Calculated properties

Q: What does EAM (force field) give for Fe₂PtNi (space group Pmmm, orthorhombic)?
A: The bulk modulus is 167 GPa.

Q: What does r²SCAN+rVV10 give for Nb₆PtAu (space group Pm3̄, cubic)?
A: The bulk modulus is 212 GPa.

Task: estimate the rigid-ion Morse (force field) result for MgZn₃Sn₂Si₂O₁₂ (space group R3, rhombohedral).
Answer: bulk modulus 157 GPa

Q: What does GFN1-xTB (tight binding) give for Al₄PSbAs₂ (space group I4̄, tetragonal)?
A: The bulk modulus is 70 GPa.

Q: What does MACE-MPA-0 (machine-learned potential) give for InGaAl₂O₆ (space group Cm, monoclinic)?
A: The bulk modulus is 152 GPa.

Task: estimate the SevenNet-0 (machine-learned potential) result for Ca₂Pt₃O₈ (space group R3̄m, rhombohedral).
Answer: bulk modulus 123 GPa

Q: What does GGA-PBEsol give for InGa₂Al₃P₃As₃ (space group Cm, monoclinic)?
A: The bulk modulus is 75 GPa.

Q: What does GGA-PBEsol give for Al₄PN₃ (space group P4̄3m, cubic)?
A: The bulk modulus is 156 GPa.

Q: What does EAM (force field) give for Co3Ni4Cu3 (space group P3m1)?
A: The bulk modulus is 149 GPa.

Q: What does PET-MAD-S 1.6 (machine-learned potential) give for Ga₂Al₂As₃Sb (space group R3m, rhombohedral)?
A: The bulk modulus is 62 GPa.

Task: estimate the GGA-PBE result for Au.
Answer: bulk modulus 140 GPa
In the lab, Au (Fm-3m) shows a bulk modulus of 173.2 GPa (300 K).

Q: What does GFN1-xTB (tight binding) give for MgCdGa₄O₈ (space group R3m, rhombohedral)?
A: The bulk modulus is 98 GPa.

Task: estimate the GGA-PBEsol result for Mg₄AgAu₃ (space group Im3̄m, cubic).
Answer: bulk modulus 89 GPa

Task: estimate the MACE-MPA-0 (machine-learned potential) result for D03 Fe3Co (space group Fm-3m).
Answer: bulk modulus 210 GPa

Task: estimate the SevenNet-0 (machine-learned potential) result for MoGeSi (space group Cmcm, orthorhombic).
Answer: bulk modulus 163 GPa

Task: estimate the MACE-MPA-0 (machine-learned potential) result for BaSrSnTiO₆ (space group Pmmm, orthorhombic).
Answer: bulk modulus 149 GPa

Q: What does PET-OMat-S (machine-learned potential) give for In₄N₃Cl₃ (space group Cm, monoclinic)?
A: The bulk modulus is 32 GPa.